compound; symmetry; case; theory; remark; result
alpha-Al2O3; R-3c; F_O–Mg_Al center, charge -1, spin 1/2, about C1 symmetry, nucleus: Mg with 1 F at 1.94 Å and 5 O at 1.95 to 2.16 Å, part of the defect, 3.49 Å from the atom with the most spin; DD-PBE0 on HSE06 geometries; this charge is never the stable one; "C_Q(²⁵Mg) 7.39 MHz; atomic spin population (Voronoi partitioning) 0.052 electrons"
anatase TiO2; I41/amd; Mg_Ti–H_i center, charge 0, spin 1/2, about Cs symmetry, nucleus: Mg with 6 O at 2.04 to 2.18 Å, part of the defect, 2.18 Å from the atom with the most spin; r²SCAN on HSE06 geometries; this charge is never the stable one; "C_Q(²⁵Mg) 4.74 MHz; atomic spin population (Voronoi partitioning) -0.002 electrons"
MgO; Fm-3m; Ag on Mg's site, charge +1, spin 1, about Oh symmetry, nucleus: Mg with 6 O at 2.06 to 2.11 Å, 4.25 Å from the atom with the most spin, mean of 6 alike; DD-PBE0 on HSE06 geometries; -; "C_Q(²⁵Mg) 1.06 MHz; atomic spin population (Voronoi partitioning) 0.008 electrons"
α-quartz SiO2; -; Ga_Si–Mg_Si center, charge 0, spin 1/2, about C1 symmetry, nucleus: Mg with 4 O at 1.83 to 2.27 Å, part of the defect, 2.13 Å from the atom with the most spin; PBEsol on HSE06 geometries; -; "C_Q(²⁵Mg) -22.9 MHz; atomic spin population (Voronoi partitioning) -0.002 electrons"
monoclinic HfO2; P21/c; Mg on Hf's site next to interstitial Li, charge 0, spin 1/2, about C1 symmetry, nucleus: Mg with 6 O at 2.01 to 2.27 Å and 1 Li at 2.35 Å, part of the defect, 2.26 Å from the atom with the most spin; DD-PBE0 on HSE06 geometries; this charge is never the stable one; "C_Q(²⁵Mg) 6.89 MHz; atomic spin population (Voronoi partitioning) -0.004 electrons"
ZnO; -; Ag_Zn–Mg_Zn center, charge +1, spin 1, about C1 symmetry, nucleus: Mg with 4 O at 1.93 to 1.96 Å, part of the defect, 3.35 Å from the atom with the most spin; DD-PBE0 on HSE06 geometries; -; "C_Q(²⁵Mg) -2.89 MHz; atomic spin population (Voronoi partitioning) -0.002 electrons"
wurtzite AlN; P63mc; Mg on Al's site next to Mg on Al's site, charge +1, spin 3/2, about C1 symmetry, nucleus: Mg with 4 N at 1.97 to 2.12 Å, part of the defect, 2.09 Å from the atom with the most spin; PBEsol on HSE06 geometries; not a gapped ground state in this method; "C_Q(²⁵Mg) -12.5 MHz; atomic spin population (Voronoi partitioning) 0.034 electrons"
alpha-quartz GeO2; P3121; Mg on Ge's site, charge +2, spin 2, about C1 symmetry, nucleus: Mg with 5 O at 2.00 to 2.24 Å, part of the defect, 3.42 Å from the atom with the most spin; DD-PBE0 on HSE06 geometries; "a lower, rearranged state exists; the ground state is unsure"; "C_Q(²⁵Mg) -12.1 MHz; atomic spin population (Voronoi partitioning) -0.007 electrons"
GaN; -; Cd_Ga–Mg_Ga center, charge -1, spin 1/2, about Cs symmetry, nucleus: Mg with 4 N at 2.02 to 2.05 Å, part of the defect, 2.05 Å from the atom with the most spin; DD-PBE0 on HSE06 geometries; -; "C_Q(²⁵Mg) 7.08 MHz; atomic spin population (Voronoi partitioning) 0.003 electrons"
monoclinic Ga2O3; -; Ge_Ga–Mg_Ga center, charge +1, spin 1/2, on the Ga site with 4 O at a mean 1.84 Å and the Ga site with 6 O at a mean 2.00 Å, about C1 symmetry, nucleus: Mg with 6 O at 1.99 to 2.11 Å, part of the defect, 2.1 Å from the atom with the most spin; DFT-HSE06; -; "C_Q(²⁵Mg) -4.65 MHz; asymmetry of the EFG tensor 0.61; atomic spin population (Voronoi partitioning) -0.003 electrons; s-projected spin magnetization within the atom's PAW sphere -0.001 electrons; p-projected spin magnetization within the atom's PAW sphere -0.001 electrons"
4H-SiC; P63mc; Mg on Si's site next to O on C's site, 4H polytype, charge +1, spin 1/2, on the hexagonal site of C and the quasi-cubic site of Si, about C1 symmetry, nucleus: Mg with 3 C at 2.05 to 2.16 Å and 1 O at 2.09 Å, part of the defect, 2.16 Å from the atom with the most spin; r²SCAN on HSE06 geometries; -; "C_Q(²⁵Mg) -16.3 MHz; atomic spin population (Voronoi partitioning) 0.050 electrons"
HfZrO4; Pc; Mg_Hf–Ta_Hf center, polar orthorhombic phase, Hf and Zr in alternate (001) planes, charge -2, spin 1/2, about C1 symmetry, nucleus: Mg with 6 O at 2.07 to 2.30 Å, part of the defect, 3.59 Å from the atom with the most spin; DFT-HSE06; the sign means little, as η is near 1; "C_Q(²⁵Mg) -5.08 MHz; asymmetry of the EFG tensor 0.98"